W3Ti2C2N3 (space group No. 156), substitutional sulfur on the carbon site (S_{C}) (next to 6 W), 1 in every 8 substituted; PBEsol+DMFT; largest lasting moment of a d shell in the paramagnet: 0.163 μB; largest instantaneous moment of a d shell: 1.490 μB
CoIrSc2 (space group No. 123), neutral interstitial hydrogen (H_{i}), supercell size: 32 atoms; PBEsol+DMFT; largest lasting moment of a d shell in the paramagnet: 0.398 μB; largest instantaneous moment of a d shell: 1.464 μB
VCa2O3 (space group No. 71), neutral oxygen vacancy (Vac_{O}) (site 2 of 2), supercell size: 36 atoms; PBEsol+DMFT; largest lasting moment of a d shell in the paramagnet: 3.027 μB; largest instantaneous moment of a d shell: 3.130 μB
GaFeMn6N2 (space group No. 225), substitutional phosphorus on the nitrogen site (P_{N}), 1 in every 8 substituted; PBEsol+DMFT; largest lasting moment of a d shell in the paramagnet: 3.170 μB; largest instantaneous moment of a d shell: 3.427 μB
CoPt3Ni2 (space group C2/m); PBEsol+DMFT; largest lasting moment of a d shell in the paramagnet: 1.165 μB; largest instantaneous moment of a d shell: 1.754 μB; mass enhancement of the quasiparticles: 2.075
GaPt3Fe(001) surface (space group No. 15), film thickness 4.4 Å; PBEsol+DMFT; largest lasting moment of a d shell in the paramagnet: 2.983 μB; largest instantaneous moment of a d shell: 3.108 μB
In2Au2Co (space group No. 156), substitutional lithium on the gold site (Li_{Au}) (11-fold site), 1 in every 12 substituted; PBEsol+DMFT; largest lasting moment of a d shell in the paramagnet: 1.136 μB; largest instantaneous moment of a d shell: 1.664 μB
PbSnZnRh4Fe (space group No. 119); PBEsol+DMFT; largest lasting moment of a d shell in the paramagnet: 2.878 μB; largest instantaneous moment of a d shell: 3.001 μB
AgNiO2 (space group C2/m); PBEsol+DMFT; largest lasting moment of a d shell in the paramagnet: 0.953 μB; largest instantaneous moment of a d shell: 1.429 μB; mass enhancement of the quasiparticles: 3.859
NiIr3La2P4 (space group No. 115), neutral phosphorus antisite on the nickel site (P_{Ni}), supercell size: 40 atoms; PBEsol+DMFT; largest lasting moment of a d shell in the paramagnet: 0.087 μB; largest instantaneous moment of a d shell: 1.012 μB
MnCoNi2 (space group I4/mmm), (100) surface, 3.5 Å film; PBEsol+DMFT; largest lasting moment of a d shell in the paramagnet: 3.950 μB; largest instantaneous moment of a d shell: 4.028 μB
W4Nb2C3N3 (space group No. 156), substitutional tantalum on the niobium site (Ta_{Nb}) (next to 6 C), x_Ta = 25%; PBEsol+DMFT; largest lasting moment of a d shell in the paramagnet: 0.100 μB; largest instantaneous moment of a d shell: 1.653 μB
Ni3CoFe2 (space group No. 65); PBEsol+DMFT; largest lasting moment of a d shell in the paramagnet: 2.361 μB; largest instantaneous moment of a d shell: 2.652 μB
VNbTa2N4 (space group No. 187); PBEsol+DMFT; largest lasting moment of a d shell in the paramagnet: 0.066 μB; largest instantaneous moment of a d shell: 1.686 μB
IrFeRuSi(110) surface (space group No. 216), film thickness 8.3 Å; PBEsol+DMFT; largest lasting moment of a d shell in the paramagnet: 2.822 μB; largest instantaneous moment of a d shell: 2.977 μB
Cu3Ag5Co4 (space group No. 156), substitutional gold on the silver site (Au_{Ag}) (site 5 of 5), x_Au = 20%; PBEsol+DMFT; largest lasting moment of a d shell in the paramagnet: 1.427 μB; largest instantaneous moment of a d shell: 1.812 μB